Computed values

Crystal  Symmetry  Functional  Width of the hyperbolic region [eV]  Absorptive part ε2 of the interband dielectric function averaged from 800 to 2500 nm
trigonal Sc3PdZn2  P-3m1  r2SCAN meta-GGA  0.00  21